[HSE06] Ca3Ag2Al7 [R-3m], Cd substituting for Ag, 1 in 8: density of states within about 0.4 eV of the Fermi level = 0.320 states/eV per atom
[PBEsol] Ta₂NiAl₃ [P6₃/mmc]: density of states within about 0.4 eV of the Fermi level = 0.448 states/eV per atom, shear modulus (Hill average) = 124.8 GPa, Young's modulus (Hill average) = 304.2 GPa, elastic constant C11 = 340.0 GPa, elastic constant C12 = 81.43 GPa, elastic constant C13 = 104.2 GPa
[r2SCAN] Au₁₄ZnIn [P4/mmm], neutral interstitial H atom, supercell size: 32 atoms: density of states within about 0.4 eV of the Fermi level = 0.288 states/eV per atom
[r2SCAN] CuF3 [Im-3], neutral F interstitial, 32-atom cell (remark: doubtful: the cells may differ in a second way, such as a distortion that only some of them made, so their differences needn't come from the stated change): density of states within about 0.4 eV of the Fermi level = 0.413 states/eV per atom
[PBEsol+SOC] NpAsSe [P4/nmm], neutral vacant Se site, supercell size: 24 atoms: density of states within about 0.4 eV of the Fermi level = 1.773 states/eV per atom, net spin moment of the cell = 27.06 μB, largest spin moment on one atom = 3.332 μB, largest orbital moment on one atom, in size = 3.085 μB
[PBEsol] Ga₇N₃Sb₃As [P1]: density of states within about 0.4 eV of the Fermi level = 0.132 states/eV per atom, energy of mixing from Ga7N3As4 and Ga7N3Sb4 in the R3 structure = 11.76 meV/atom
[HSE12s] Ca₂MgPt₄Sn₃ [P4̄m2], neutral Sn on the Ca site, supercell size: 30 atoms: density of states within about 0.4 eV of the Fermi level = 0.414 states/eV per atom
[r2SCAN] MgHfPtZn [F4̄3m], Al replacing Pt, 12.5% Al substitution: density of states within about 0.4 eV of the Fermi level = 0.333 states/eV per atom
[vdW-DF3-opt2] Au₇In₃ [P3̄c1], Cu replacing Au (next to 7 Au and 3 In), 1-in-42 replacement: density of states within about 0.4 eV of the Fermi level = 0.258 states/eV per atom
[rev-vdW-DF2] Zr₃S₂Te₄ [P3m1] (remark: doubtful): density of states within about 0.4 eV of the Fermi level = 0.301 states/eV per atom
[HSE06] La₆Ge₃I₅ [P1̄], neutral vacant I site (site 1 of 3), supercell size: 28 atoms: density of states within about 0.4 eV of the Fermi level = 0.296 states/eV per atom
[r2SCAN] InB₃P₄ [P4̄m2], Se replacing P (next to 4 B), 25% Se substitution: density of states within about 0.4 eV of the Fermi level = 0.300 states/eV per atom
[optPBE-vdW] Cu₉GaAl₂ [P4/mmm], Si replacing Al, 1-in-8 replacement: density of states within about 0.4 eV of the Fermi level = 0.284 states/eV per atom
[LDA] Mo₂C [P3̄1m], Au replacing Mo, 1-in-18 replacement: density of states within about 0.4 eV of the Fermi level = 0.611 states/eV per atom
[HSE06] LaCu₂GeSi [I4mm]: density of states within about 0.4 eV of the Fermi level = 0.227 states/eV per atom
[HSE06] YAuSi [Pnma], neutral interstitial O atom, supercell size: 24 atoms: density of states within about 0.4 eV of the Fermi level = 0.236 states/eV per atom